Calculated properties

crystal	method	remark	ΔG of adsorption at 200 °C and a pressure of 10 Pa, harmonic adsorbate model [eV]	ΔG of adsorption at 300 °C and a pressure of 10 Pa, harmonic adsorbate model [eV]	ΔG of adsorption at 400 °C and a pressure of 10 Pa, harmonic adsorbate model [eV]
adsorbed CH2CO on Ru(0001)	r²SCAN+rVV10//rev-vdW-DF2	the same calculation in rev-vdW-DF2 missed its lab check on binding energies	-1.01	-0.74	-0.47
Mo(CH2CHCH2)Cp(CO)2 adsorbed on Mo(110)	r²SCAN+rVV10//rev-vdW-DF2	the same calculation in rev-vdW-DF2 missed its lab check on binding energies	-4.28	-3.94	-3.61
cyclo[CH2CH2CH2CH2CHCH] adsorbed on Si-terminated tetragonal MoSi2(112)	r²SCAN+rVV10//rev-vdW-DF2	the same calculation in rev-vdW-DF2 missed its lab check on binding energies	-0.07	0.21	0.49